Computed values

compound & symmetry & system & method & remark & result \\
\hline
GaSn$_{11}$ & Cm, #8 & ε$_{biax}$ = -2.4% in the (001) plane, all other strains zero & PBE+D3(BJ) & - & calculated band gap 0.0 eV \\
Ga$_{2}$AlSb$_{3}$ & I$\bar{4}$m2, #119 & - & DFT-PBEsol & - & shear modulus (Hill average) 30.39 GPa; Young's modulus (Hill average) 76.44 GPa; elastic constant C11 98.11 GPa; elastic constant C12 20.88 GPa; elastic constant C13 38.35 GPa \\
AlB2As2P & P3m1 & - & MACE-MPA-0 (machine-learned potential) & - & shear modulus (Hill average) 34.29 GPa; Young's modulus (Hill average) 91.80 GPa; elastic constant C11 125.7 GPa; elastic constant C12 50.92 GPa; elastic constant C13 87.89 GPa; elastic constant C33 206.0 GPa \\
Ba$_{2}$ZrSnO$_{6}$ & P4/mmm, #123 & +1% strain along [100], no Poisson relaxation & DFT-r2SCAN & - & mean electron mass 0.32 m_e \\
CdPbO$_{2}$ & P4mm, #99 & - & HSE06@PBE & - & calculated band gap 2.5 eV \\
Ru3Co & Imm2 & - & WC & - & volume 13 Å³/atom \\
PbZnS2 & R-3m & - & DFT-PBEsol & - & elastic constant C44 43.75 GPa; Poisson's ratio (Hill average) 0.329; longitudinal speed of sound in a polycrystal 4.298 km/s; transverse speed of sound in a polycrystal 2.169 km/s; elastic Debye temperature 264.7 K \\
SiGe & Cm, #8 & - & DFT-PBEsol & - & volume 22 Å³/atom \\
TiPtS$_{2}$Se$_{2}$ & P2/m, #10 & - & r2SCAN+D3(BJ)-ATM & doubtful & mean electron mass 0.61 m_e \\
BaTi$_{2}$SnS$_{6}$ & P4/mmm, #123 & - & DFT-PBE & - & energy of formation -1.1 eV/atom \\
GaB2As2Sb & P3m1 & - & DFT (LDA) & - & bulk modulus 102 GPa \\
anatase-type stannic oxide & - & - & rigid-ion Morse (force field) & - & energy relative to the Fddd structure -434.4 meV/atom \\